Calculated properties

Within LAK on r2SCAN geometries, an In atom (bonded to 5 O; 2.88 Å from the defect) at interstitial H (charge +1; as a hydroxyl; nearest metals In at 2.5 Å, In at 2.7 Å, In at 2.9 Å, In at 3.0 Å and In at 3.1 Å) in non-crystalline In-Ga oxide of metal composition In:Ga = 3:1 (remark: such values missed their lab check, which had only other elements; a learned potential made the glass) is found to have a quadrupole coupling C_Q of ¹¹⁵In of 143 MHz.

The reaction O-H* + InMe3 → O-InMe2* + CH4 (first ligand exchange) on Si(111), with one OH on each top Si atom (A<sub>cell</sub> = 1.15 nm²) was studied in transition-state theory on HSE06-D3(BJ)//r2SCAN+rVV10 with a ωB97M-V cluster correction (remark: r2SCAN+rVV10 missed its lab check on barriers), where its log10 of the rate constant of crossing the barrier in s⁻¹ (from the adsorbed state, 300 °C) equals 6.4 and its log10 of the rate constant of crossing the barrier in s⁻¹ (from the adsorbed state, 400 °C) equals 7.3.

A Na substitutional on Ga (Na<sub>Ga</sub>) in alpha-gallium mononitride (charge state 0, Cs symmetry, close to C3v) was studied in RPBE at r2SCAN's lattice, where its mean distance from Na to 4 N neighbours (for the defect's Na) equals 2.196 Å.

a V_Si defect in the near-interface region of SiO<sub>2</sub>-on-Si<sub>0.75</sub>Ge<sub>0.25</sub>(110) with Si<sub>0.75</sub>Ge<sub>0.25</sub> pseudomorphically strained to Si (2.9 Å from interface 1 on the Si<sub>0.75</sub>Ge<sub>0.25</sub> side, at a site with 2 Ge and 2 Si nearest neighbours) was studied in HSE06 (remark: one site in one model; one charge is only metastable; includes a wider rearrangement of the stack; its rebonding leaves an atom further out short of a bond; not converged with the cell's size; this method missed its lab check), where its vertical level above valence band of Si0.75Ge0.25 (charge +1 to 0) equals 0.20 eV, its relaxation energy after the vertical transition (charge +1 to 0) equals 0.41 eV and its mass-weighted displacement ΔQ between the charge states (+1/0) equals 4.0 amu^½ Å.